Calculated properties

## MnAu5Cu6 in Immm, (001) surface, 5.9 Å film
r²SCAN results
remark: doubtful
spin polarization near the Fermi level: 6.13 %